When cubic Ca3LaAu4 (Im-3m) is calculated with DFT-PBEsol, the density of states N(E) averaged over approximately E_F ± 0.4 eV is 0.653 states/eV per atom.

We ran DFT (LDA) on the tetragonal Pd4Au5 (100) surface (I4/mmm) (d_slab = 12.8 Å) (remark: doubtful) and found that its density of states N(E) averaged over approximately E_F ± 0.2 eV is 0.770 states/eV per atom.

When Rh3Ni4 (I4/mmm) is calculated with DFT-PBEsol, the transverse acoustic velocity v_T in polycrystalline form is 3.287 km s⁻¹ and the Debye temperature from elastic wave velocities is 478.6 K.

When RuRh5Pd2 (I4/mmm) is calculated with optPBE-vdW, the density of states N(E) averaged over approximately E_F ± 0.4 eV is 1.325 states/eV per atom.